DFT results

## YScSbSe in R3m
r2SCAN+rVV10 results
heat of formation: -1.53 eV atom⁻¹